{"compound": "pristine rutile GeO₂(110)", "system": "reaction Ge* + 4 Hacac(g) → Ge vacancy holding 4 H + Ge(acac)4(g) at a top Ge atom (originally bonded to 5 O), 1.43 nm² supercell", "method": "HSE06-D3(BJ)//r2SCAN+rVV10", "remark": "r2SCAN+rVV10 missed its lab check on which materials etch; sensitive to the slab's thickness", "energy of the overall reaction per atom removed [eV]": -0.68}